Computed values

Compound, System, Theory, Remark, Result
amorphous SiO2 with 4.1 OH/nm², "reaction O-H* + Ru(EtCp)2 → O-Ru(EtCp)* + EtCpH (Ru(EtCp)2 = bis(ethylcyclopentadienyl)ruthenium) at a full inhibitor layer of trimethoxy(phenyl)silane (bound by SiPh(OMe)3 + H* → SiC8H11O2* + CH4O; 2.1 per nm²), less one molecule per cell,, A = 1.45 nm² per cell", r2SCAN+rVV10, not checked against measurements; one patch of a glass that a learned potential made; the reference layer relaxed to a lower form; the slab has a lower form, transition-state energy (relative to the separated reactants) 0.98 eV; activation barrier (from the adsorbed state) 1.93 eV; reaction energy (from the separated reactants to the adsorbed products) 0.34 eV; reaction energy (from the separated reactants to the separated products) 2.06 eV
bare Mo(110), "reaction Mo(CO)6 → Mo(CO)5* + CO* at a full inhibitor layer of hexafluoroacetylacetone (enol) (bound by Hhfac → C5HO2F6* + ½ H2; 2.6 per nm²), 1.54 nm² cell", rev-vdW-DF2//r2SCAN+rVV10, "not checked against measurements; the inhibitors move aside, over an unknown barrier; the top may be a constrained point on the way into the layer", "transition-state energy (relative to the separated reactants) 3.72 eV; shift of the transition-state energy by the inhibitor (inhibited less uninhibited surface, each at its best site) 8.35 eV"
"Ru (0001), bare", "reaction [C4H9S]* + Hf(OiPr)4 → OiPr* + [C4H9S]Hf(OiPr)3 (Hf(OiPr)4 = tetraisopropoxohafnium) at a full inhibitor layer of butanethiol (bound by BuSH → C4H9S* + ½ H2; 5.7 per nm²), less one molecule per cell,, A = 1.57 nm² per cell", optB88-vdW//r2SCAN+rVV10, "not checked against measurements; a structure isn't fully relaxed; from a constrained structure, not a true saddle", transition-state energy (relative to the separated reactants) 3.67 eV; activation barrier (from the adsorbed state) 5.05 eV
amorphous Al2O3 with 7.2 OH/nm², "reaction O-H* + MoCl5 → O-MoCl4* + HCl at a full inhibitor layer of iodoethane (bound by EtI + H* → C2H5* + HI; 4.5 per nm²), A = 1.11 nm² per cell", r2SCAN+rVV10, "not checked against measurements; from a constrained structure, not a true saddle; one patch of a glass that a learned potential made; the slab has a lower form", "transition-state energy (relative to the separated reactants) 0.30 eV; activation barrier (from the adsorbed state) 1.59 eV; shift of the transition-state energy by the inhibitor (inhibited less uninhibited surface, each at its best site) 1.61 eV"
amorphous Si3N4 with 4.3 NH2 and 4.3 NH per nm², "reaction [C2H3O2]* + HfCl4 → Cl* + [C2H3O2]HfCl3 at a full inhibitor layer of acetic acid (bound by AcOH + NH2* → C2H3O2* + NH3; 4.3 per nm²), 1.16 nm² cell", optB88-vdW//r2SCAN+rVV10, not checked against measurements; its edge-sharing tetrahedra may be unusually reactive; one patch of a glass that a learned potential made; the slab has a lower form, transition-state energy (relative to the separated reactants) 0.99 eV; activation barrier (from the adsorbed state) 2.74 eV; reaction energy (from the separated reactants to the adsorbed products) -0.46 eV; reaction energy (from the separated reactants to the separated products) 0.27 eV
"W (110), bare", "reaction [C4H10N]* + MoCl5 → Cl* + [C4H10N]MoCl4 at a full inhibitor layer of butylamine (bound by BuNH2 → C4H10N* + ½ H2; 6.1 per nm²), A = 1.48 nm² per cell", optB88-vdW//r2SCAN+rVV10, not checked against measurements; the top may be a constrained point on the way into the layer, transition-state energy (relative to the separated reactants) 0.44 eV
clean (100) surface of TiN, "reaction [C6H4N3]* + Ru(tmm)(CO)3 → [C6H4N3]Ru(tmm)(CO)2* + CO (Ru(tmm)(CO)3 = tricarbonyl(trimethylenemethane)ruthenium) at a full inhibitor layer of benzotriazole (bound by benzotriazole → C6H4N3* + ½ H2; 5.0 per nm²), A = 1.78 nm² per cell", r2SCAN+rVV10, "not checked against measurements; from a constrained structure, not a true saddle; other bonds change too", transition-state energy (relative to the separated reactants) 5.73 eV; activation barrier (from the adsorbed state) 6.12 eV
amorphous TiO2 with 4.1 OH/nm², "reaction O-H* + Ti(NMe2)4 → O-Ti(NMe2)3* + HNMe2 (Ti(NMe2)4 = tetrakis(dimethylamido)titanium) at a full inhibitor layer of butanethiol (bound by BuSH + OH* → C4H9S* + H2O; 2.7 per nm²), A = 1.46 nm² per cell", optB88-vdW//r2SCAN+rVV10, "not checked against measurements; a lower path may exist; a surface atom is drawn up, over an unknown barrier; from a constrained structure, not a true saddle; one patch of a glass that a learned potential made; the top may be a constrained point on the way into the layer", transition-state energy (relative to the separated reactants) -0.77 eV